First-principles data

LDA gives CuScSTe in Pmm2 (-3% uniaxial strain along [001]) a calculated electronic band gap of 0.00 eV.